## V3W (P4/mmm)
r2SCAN results
absorption of a small sphere in water (400 to 700 nm): 11 μm²/μm³
absorption of a small sphere in water (700 to 1350 nm): 5.2 μm²/μm³

## SrCaAg4 (Imm2)
r2SCAN results
absorption of a small sphere in water (400 to 700 nm): 32 μm²/μm³
absorption of a small sphere in water (700 to 1350 nm): 6.4 μm²/μm³

## La2IrPdCu (P4/nmm)
r2SCAN results
absorption of a small sphere in water (400 to 700 nm): 13 μm²/μm³
absorption of a small sphere in water (700 to 1350 nm): 5.4 μm²/μm³

## SrCu2In3 (P6/mmm)
r2SCAN results
absorption of a small sphere in water (400 to 700 nm): 18 μm²/μm³
absorption of a small sphere in water (700 to 1350 nm): 3.7 μm²/μm³

## Pd2Bi2Te (Cmc21)
r2SCAN results
absorption of a small sphere in water (400 to 700 nm): 15 μm²/μm³
absorption of a small sphere in water (700 to 1350 nm): 3.6 μm²/μm³

## Ti6GaAs2 (P-62m)
r2SCAN results
absorption of a small sphere in water (400 to 700 nm): 15 μm²/μm³
absorption of a small sphere in water (700 to 1350 nm): 3.8 μm²/μm³

## ThTcAl (Pnma)
r2SCAN results
absorption of a small sphere in water (400 to 700 nm): 9.0 μm²/μm³
absorption of a small sphere in water (700 to 1350 nm): 3.8 μm²/μm³

## Ba2CuAuSb2 (P-6m2)
r2SCAN+rVV10 results
absorption of a small sphere in water (400 to 700 nm): 15 μm²/μm³
absorption of a small sphere in water (700 to 1350 nm): 1.5 μm²/μm³

## Ti3CAsN (P-3m1)
r2SCAN results
absorption of a small sphere in water (400 to 700 nm): 17 μm²/μm³
absorption of a small sphere in water (700 to 1350 nm): 4.8 μm²/μm³

## LaRh (Cmcm)
r2SCAN results
absorption of a small sphere in water (400 to 700 nm): 12 μm²/μm³
absorption of a small sphere in water (700 to 1350 nm): 3.8 μm²/μm³

## Sr2AgIn3Sn4 (P-4m2)
r2SCAN results
absorption of a small sphere in water (400 to 700 nm): 12 μm²/μm³
absorption of a small sphere in water (700 to 1350 nm): 5.0 μm²/μm³

## Fe2CoSi (Pmmm)
r2SCAN results
absorption of a small sphere in water (400 to 700 nm): 14 μm²/μm³
absorption of a small sphere in water (700 to 1350 nm): 5.2 μm²/μm³

## Ca3Pd9AuB2 (P-3m1)
r2SCAN results
absorption of a small sphere in water (400 to 700 nm): 20 μm²/μm³
absorption of a small sphere in water (700 to 1350 nm): 4.7 μm²/μm³

## Pu3SnH (Pm-3m)
r2SCAN results
absorption of a small sphere in water (400 to 700 nm): 15 μm²/μm³
absorption of a small sphere in water (700 to 1350 nm): 4.0 μm²/μm³

## MgNiIn4 (I4/mcm)
r2SCAN results
absorption of a small sphere in water (400 to 700 nm): 8.6 μm²/μm³
absorption of a small sphere in water (700 to 1350 nm): 3.3 μm²/μm³

## BaAg3Al5 (Cmcm)
r2SCAN results
absorption of a small sphere in water (400 to 700 nm): 13 μm²/μm³
absorption of a small sphere in water (700 to 1350 nm): 4.6 μm²/μm³